compound & space group & system & theory & remark & result & measured \\
\hline
MgSnP (0001) surface & R$\bar{3}$m, rhombohedral & 9.1 Å film & DFT-PBEsol & - & EA 3.10 eV & - \\
NaLi$_{4}$NBr$_{2}$ & R$\bar{3}$m, rhombohedral & neutral Li vacancy (6-fold site), 32-atom cell, from the pure elements & PET-OMat-S (machine-learned potential) & - & formation energy 1.17 eV & - \\
scheelite-type barium molybdate(VI) & I4$_{1}$/a, tetragonal & In substituting for Mo, 1 in 4 & DFT-HSE06 & doubtful: the cell's symmetry or starting geometry may have kept it from a lower structure & computed energy gap between occupied and unoccupied states 0.231 eV & - \\
Ga2TeS & - & neutral S vacancy in a sheet, 48-atom cell, from the pure elements & DFT-HSE06 & doubtful: it includes the strain energy of another functional's geometry & formation energy 3.63 eV & - \\
Ta$_{2}$Nb$_{4}$C$_{3}$N$_{3}$ & P$\bar{3}$m1, trigonal & O substituting for N (next to 6 Ta), 1 in 12 & DFT-HSE06 & - & electronic density of states near the Fermi level (within about 0.4 eV) 0.255 states/eV per atom & - \\
RhTeBr & - & O substituting for Br in a sheet, 1 in 12 & HISS & - & EA 4.47 eV & - \\
CaPtZn2 & R3m & (11-20) surface, 8.7 Å film & DFT-r2SCAN & - & computed bandgap energy 0.00 eV & - \\
Cr$_{3}$W$_{3}$Pt$_{2}$ & R32, rhombohedral & - & OFR2 & - & total magnetic moment per atom 0.39 μB/atom & - \\
germanium(IV) sulfide & P4$_{2}$/nmc, tetragonal & - & vdW-DF-cx & - & computed width of the largest electronic gap close to E$_{F}$ 0.846 eV; computed energy gap between occupied and unoccupied states 0.846 eV & GeS2 (phase not stated): band gap 3.4 eV \\
Ti$_{6}$Sn$_{2}$O & P$\bar{3}$m1, trigonal & neutral O self-interstitial, 27-atom cell & HSEsol & - & electronic density of states near the Fermi level (within about 0.4 eV) 0.522 states/eV per atom & - \\
Ti$_{4}$NiAl$_{7}$ & Immm, orthorhombic & neutral Ti vacancy (next to 10 Al and 2 Ti), 36-atom cell, from the pure elements & PET-MAD-S 1.6 (machine-learned potential) & - & formation energy 2.54 eV & - \\
Pt$_{7}$Cu$_{5}$ & P4mm, tetragonal & - & DFT-HSE06 & doubtful: it includes the strain energy of another functional's geometry & E$_{form}$ -0.13 eV per atom & - \\